Computed values

Crystal  Symmetry  Method  Result
Y2Ir3Pd2B4  Fmmm, No. 69  r2SCAN  closest Ir–B contact distance 2.11 Å; closest Pd–B contact distance 2.34 Å; closest Y–B contact distance 2.82 Å
CsBiSe2  R-3m, No. 166  r²SCAN+rVV10  EFG tensor eigenvalue V_zz for Cs -13.5 ×10²¹ V/m²; asymmetry parameter of the electric field gradient at Cs 0.00; absolute value of the nuclear quadrupole coupling constant of cesium 1.12 MHz; highest pure quadrupole resonance frequency of cesium 0.240 MHz; EFG tensor eigenvalue V_zz for Bi 1.60 ×10²¹ V/m²; asymmetry parameter of the electric field gradient at Bi 0.00
ZrZnPN  R-3m, No. 166  r2SCAN  basal-plane hole effective mass 0.27 m_e; hole effective mass along the c axis 0.91 m_e
Cd2AsCl2  P2_1/c, No. 14  r²SCAN+rVV10  n-type DOS effective mass 0.77 m_e; effective conduction band density of states (300 K) 1.7e+19 per cm³; energy offset of the second conduction band from the first 0.00 eV; effective mass (holes) 0.52 m_e; hole DOS effective mass 1.1 m_e; effective density of states in the valence band at 300 K 3e+19 per cm³
CdInAsS  R3m, No. 160  r²SCAN+rVV10  elastic constant C11 98.7 GPa; elastic constant C12 45.0 GPa; elastic constant C13 38.9 GPa; elastic constant C33 103 GPa; elastic constant C44 19.0 GPa; elastic constant C14 -8.6 GPa
Cs2La2HfS6  C2/m, No. 12  r²SCAN+rVV10  closest Hf–S contact distance 2.57 Å; closest La–S contact distance 2.88 Å; closest Cs–S contact distance 3.46 Å
Ca2NiPtO6  P2_1/c, No. 14  r²SCAN+U  absolute value of the nuclear quadrupole coupling constant of nickel 5.80 MHz; highest pure quadrupole resonance frequency of nickel 2.95 MHz
BaSi2O2N2  Cmc21  r²SCAN + SOC  spin-splitting energy ΔE (VB) 0.00 meV; spin-splitting energy ΔE (CB) 0.00 meV
quartz-type BPO4  -  r2SCAN  n-type DOS effective mass 0.55 m_e; effective conduction band density of states (300 K) 1e+19 per cm³; energy offset of the second conduction band from the first 0.78 eV; effective mass (holes) 4.0 m_e; hole DOS effective mass 7.5 m_e; effective density of states in the valence band at 300 K 5.2e+20 per cm³
La2Co3Si5  Ibam  r2SCAN  number of 3p electrons per silicon atom in filled states 2.8; occupied Si 3p band center relative to the Fermi level -3.51 eV
RhPt2Ga8  C2/m, No. 12  r2SCAN  DOS at E_F 0.31 per eV per atom
CuV2F12  P-1, No. 2  HSE06  theoretical direct band gap 3.49 eV